According to r2SCAN+rVV10, the Au(111)/orthorhombic perovskite-type CaTiO3(001) interface has a spacing of 2.29 Å. According to r2SCAN+rVV10, a ScAlCO(01-12) [R-3m]/RuSi(100) [P213] stack has a work of separation of 1.65 J/m², a shortest distance across of 1.77 Å and an interface dipole of -1.16 eV. According to r2SCAN+rVV10 with HSE06 band edges, BaHfN2(001) [P4/nmm]/KMgF3(100) [Pm-3m] has a valence offset (film less substrate) of 5.45 eV and a conduction offset (film less substrate) of -2.20 eV. At the r2SCAN meta-GGA level, Sn in Cu at 750 K shows a free energy of segregation to grain boundaries of -0.589 eV, a segregation energy at the deepest site of -1.01 eV and a volume added per dissolved atom of 10.6 Å³. At the r2SCAN+rVV10 with HSE06 band edges level, R-3m KNdS2(0001) on R-3c Al2O3(0001) (remark: 4f levels left out) shows a valence offset (film less substrate) of 2.70 eV and a conduction offset (film less substrate) of -2.43 eV. At the r2SCAN+rVV10 level, Fm-3m KCl(100) on F-43m GaSb(100) shows a work of separation of 0.289 J/m², a shortest distance across of 2.67 Å and an interface dipole of -1.46 eV. At the r2SCAN meta-GGA level, Tc3Sc on an amorphous Al2O3 substrate (remark: a learned potential made the glass; this method failed a lab check: effective work function on HfO₂) shows an effective work function of 3.84 eV. According to r2SCAN+rVV10, a WB2(0001) [P63/mmc]/NiBr2(0001) [R-3m] stack (remark: this method failed a lab check: work of separation) has a work of separation of 1.24 J/m². According to r2SCAN+rVV10, Fm-3m Na2S(111) on I-42d CuInS2(110), fit 2 has a work of separation of 0.493 J/m², a shortest distance across of 2.53 Å and an interface dipole of -2.17 eV. At the TASK level, SrCuScTe3 (Cmcm) shows a computed excess of the least direct gap over the band gap in TASK of 0.21 eV. According to r2SCAN+rVV10 with HSE06 band edges, KPrO2(10-14) [R-3m]/InAs(110) [F-43m] (remark: 4f levels left out) has a valence offset (film less substrate) of -1.31 eV and a conduction offset (film less substrate) of 3.42 eV. At the r2SCAN+rVV10 with HSE06 band edges level, P21/m V2O5(001) on P-3m1 Li2CeN2(0001) shows a valence offset (film less substrate) of -1.91 eV and a conduction offset (film less substrate) of -1.76 eV.